Computed values

According to r2SCAN+D3(BJ)-ATM, the Al2V2O7(001) surface in C2/c, no. 15 (9.7 Å film) has a largest spin moment on one atom of 0.926 μB. At the HSE12 level, a neutral S vacancy (V_S) in barium sulfide in R-3m, no. 166 (under +0.8% of biaxial strain in the (111) plane, 32-atom cell) (remark: doubtful: the run may have ended in a false, metastable or unconverged electronic or spin state) shows a computed widest gap near the Fermi level of 1.771 eV, a net spin moment of the cell of 2 μB and a largest spin moment on one atom of 0.021 μB. Experiment gives undoped BaS (rock salt, Fm-3m) a band gap of 3.78 eV (indirect). At the LDA level, the Mg2SnSiAs4(100) surface in I-4, no. 82 (15.0 Å film) (remark: doubtful: it includes the strain energy of another functional's geometry) shows a surface energy of 0.86 J/m². At the LDA level, the Cs3Cl2Br(11-20) surface in P-3m1, no. 164 (12.4 Å film) shows an electron affinity of 1.83 eV. At the r2SCAN level, a Si dopant on a C site (Si_C) in W2Cr2CN3 in P-6m2, no. 187 (1 in 4) shows a density of states within about 0.4 eV of the Fermi level of 0.532 states/eV per atom. According to HSE06, a Zn dopant on an Al site (Zn_Al) (site 4 of 4) in Mo3Al8 in C2/m, no. 12 (1 in 24) has a substitution energy of 0.93 eV. According to HSE06, the InGa3P3Sb(11-20) surface in P3m1, no. 156 (4.0 Å film) has a computed band gap of 2.39 eV. According to PBEsol, Sc3TiCo16Au4 in P-43m, no. 215 has a volume of 12.8 Å³ per atom. At the LDA level, the (0001) surface of Cr3N2 in R-3c (4.7 Å film) (remark: doubtful: it includes the strain energy of another functional's geometry) shows a surface energy of 2.44 J/m². According to r2SCAN, MgFeF4 in C2/c, no. 15 has a largest spin moment on one atom of 3.567 μB. According to r2SCAN, a neutral Y antisite on the Sc site (Y_Sc) (site 1 of 3) in Y2Sc3AlN6 in Pm, no. 6 (24-atom cell) has a mean outward shift of the defect site's first shell of neighbours of 0.067 Å and a largest shift of a host atom of 0.090 Å. At the r2SCAN level, the CsHg2GaSe4(100) surface in I222, no. 23 (13.3 Å film) shows an ionization potential of 5.51 eV. At the r2SCAN level, a S dopant on a Se site (S_Se) (site 1 of 8) in TlSbSe2 in P1, no. 1 (1 in 16) shows a substitution energy of -0.06 eV. At the r2SCAN+D3(BJ) level, a neutral Sr vacancy in Sr2ScSbO6 in I4/m (30-atom cell) shows a computed widest gap near the Fermi level of 4.445 eV and a computed gap between filled and empty levels of 0.000 eV. According to PET-OMat-S (machine-learned potential), the Co2Cu2Al(001) surface in I4/mmm, no. 139 (14.2 Å film) has a surface energy of 1.61 J/m². According to DD-r2SCANH, a neutral Sc vacancy (V_Sc) in ScInGaN3 in C2/m, no. 12 (24-atom cell) has a computed widest gap near the Fermi level of 1.170 eV, a computed gap between filled and empty levels of 0.000 eV, a net spin moment of the cell of 3 μB and a largest spin moment on one atom of 0.645 μB. According to PBEsol, a neutral Ni antisite on the Cu site (Ni_Cu) in ZrNiCu4 in F-43m, no. 216 (24-atom cell) has a density of states within about 0.4 eV of the Fermi level of 0.518 states/eV per atom. According to HISS, silicon in P21/m, no. 11 has a computed band gap of 1.04 eV. As measured, Si (cubic, Fd-3m) has a band gap of 1.11 eV. At the r2SCAN+D3(BJ) level, TiSnPtS4Se2 in Cm shows a volume of 21.2 Å³ per atom. According to N12-SX, a (110) surface slab of ordered Hg0.5Zn0.5S (about 8 Å thick (on the ordered crystal's own axes)) has an ionization potential of 6.29 eV. According to r2SCAN, a neutral interstitial Li atom (Li_i) in CsMnO6At in P312, no. 149 (27-atom cell) has a net spin moment of the cell of 8 μB and a largest spin moment on one atom of 2.689 μB. At the PBEsol level, Sc2MgS4 in Fd-3m, no. 227 shows a mean electronic relative permittivity of 6.609, a long-wavelength refractive index (mean over directions) of 2.571 and a birefringence (extraordinary less ordinary index) of 0.000. At the AM05 level, Rb2SnSb2 in C2/c shows a computed widest gap near the Fermi level of 0.656 eV and a computed gap between filled and empty levels of 0.656 eV. At the LDA level, KAu2AsO4 in I-42m, no. 121 shows a volume of 14.3 Å³ per atom.